Calculated properties

compound & symmetry & case & theory & remark & result \\
\hline
Ca$_{2}$MgAsBi & No. 36 & - & r2SCAN & - & direction-averaged hole mass m$_{h}$ (harmonic mean) 0.391 m_e \\
SnWMoS$_{6}$ & No. 8 & - & mBEEF & - & direction-averaged hole mass m$_{h}$ (harmonic mean) 1.439 m_e \\
BaSr3S2H4 & Cm & - & PBEsol & - & direction-averaged hole mass m$_{h}$ (harmonic mean) 0.562 m_e; G$_{H}$ 25.54 GPa; E$_{Hill}$ 63.81 GPa; Γ-point frequency of the computational cell's topmost phonon branch 856.9 cm⁻¹; E$_{mix}$ (ref. Ba$_{2}$SH$_{2}$ and Sr$_{2}$SH$_{2}$, both P$\bar{3}$m1) 10.10 meV per atom; isotropic Poisson ratio (VRH) 0.249 \\
InNO$_{2}$ & No. 152 & - & HSE06 & - & direction-averaged hole mass m$_{h}$ (harmonic mean) 0.858 m_e \\
TeSeO$_{4}$ & No. 26 & - & LDA & - & direction-averaged hole mass m$_{h}$ (harmonic mean) 2.009 m_e \\
AgZn$_{2}$AlSe$_{4}$ & No. 121 & - & vdW-DF-cx & - & direction-averaged hole mass m$_{h}$ (harmonic mean) 0.311 m_e \\
InS & No. 166 & - & rVV10 & - & direction-averaged hole mass m$_{h}$ (harmonic mean) 0.133 m_e \\
Ca$_{2}$SCl$_{2}$ & No. 164 & - & PBEsol+D3 & doubtful & direction-averaged hole mass m$_{h}$ (harmonic mean) 0.896 m_e \\
Pb$_{5}$Se$_{4}$Te & No. 71 & - & BEEF-vdW & - & direction-averaged hole mass m$_{h}$ (harmonic mean) 0.130 m_e \\
SrAlInGe$_{2}$O$_{8}$ & No. 143 & - & HLE17 & doubtful & direction-averaged hole mass m$_{h}$ (harmonic mean) 8.766 m_e \\
CaAu$_{2}$GeS$_{2}$Se$_{2}$ & No. 5 & - & PBEsol+D3(BJ) & - & direction-averaged hole mass m$_{h}$ (harmonic mean) 0.688 m_e \\
ScInTe$_{3}$ & No. 36 & ultrathin sheet, 2 layers & r²SCAN+rVV10 & - & direction-averaged hole mass m$_{h}$ (harmonic mean) 0.238 m_e \\